First-principles data

r2SCAN+rVV10 gives TaBiTe$_2$ (P1) a ρλ along the worst axis of 273 ×10⁻¹⁶ Ω m².
r2SCAN gives TaY$_5$N$_6$ (C2/m) a ρλ along the worst axis of 19.9 ×10⁻¹⁶ Ω m².
r2SCAN gives Pt$_9$PdHf$_2$ (P4/mmm) a ρλ along the worst axis of 21.5 ×10⁻¹⁶ Ω m².
r2SCAN gives W$_5$V$_4$ (C2/m) a ρλ along the worst axis of 9.45 ×10⁻¹⁶ Ω m².
r2SCAN predicts that Ga$_5$Ir$_6$Ti (Immm) has a ρλ along the worst axis of 34.8 ×10⁻¹⁶ Ω m².
r2SCAN gives BaCa2YPt (P4/mmm) a ρλ along the worst axis of 33.5 ×10⁻¹⁶ Ω m² and a spin polarisation of the current of 8 %.
r2SCAN predicts that SrCa4Al5Sn (P-6m2) has a ρλ along the worst axis of 36.1 ×10⁻¹⁶ Ω m².
r2SCAN gives YNi3ZnB (P6/mmm) a ρλ along the worst axis of 19.5 ×10⁻¹⁶ Ω m².
r2SCAN gives TiTaPt2 (Cmmm) a ρλ along the worst axis of 18.3 ×10⁻¹⁶ Ω m².
r2SCAN gives MgCu2Au (Pmmn) a ρλ along the worst axis of 11.5 ×10⁻¹⁶ Ω m².
r2SCAN gives Zr2RuAg (P4/mmm) a ρλ along the worst axis of 15.0 ×10⁻¹⁶ Ω m².
r2SCAN gives ZnRu$_5$Zr$_2$Si$_2$ (P4/mbm) a ρλ along the worst axis of 33.2 ×10⁻¹⁶ Ω m².